{"formula": "YNi4Cu (10-10)", "sg": "P-6m2, hexagonal", "xc": "PET-MAD, on structures that it relaxed and DFT didn't", "remark": "on the YNi side of (10−10), nearest to Ni", "Ea(N2(g) dissociative adsorption, MLIP//MLIP) [eV]": 0.20, "ΔE‡(N2* dissociation, MLIP//MLIP) [eV]": 1.76, "MLIP transition-state energy for N2 dissociation on MLIP-relaxed structures [eV]": 0.20, "MLIP energy of adjacent coadsorbed N2 fragments (MLIP-relaxed structures) [eV]": -1.01}
{"formula": "WS2, doped with 10^19.2 cm⁻³ Ta, grown at 1100 °C with anion share 0", "xc": "VASP (PBEsol with hybrid band edges)", "remark": "in holes, at the solubility limit", "log10 of the doping limit per cubic centimeter": 20.57}